| Formula | Space group | Functional | Thin-film extinction coefficient (k) at λ = 193 nm | Film n at 193 nm | Thickness needed to block 193 nm light to OD 3 [nm] |
|---|---|---|---|---|---|
| MgPtBi | F4̄3m, #216 | r2SCAN+rVV10, with independent particles | 1.90 | 1.76 | 56 |